First-principles data

Calculations on PdMn6SrO12 in Immm with r²SCAN yield a net magnetic moment μ of 1.1 μ_B/atom.
With r²SCAN, we obtain for zincblende germanium carbide in F-43m a net magnetic moment μ of 0.0 μ_B/atom.
With r²SCAN, we obtain for FeB-type NiY a net magnetic moment μ of 0.0 μ_B/atom.
With r²SCAN, we obtain for Ir3EuP in I4/mmm a net magnetic moment μ of 1.3 μ_B/atom.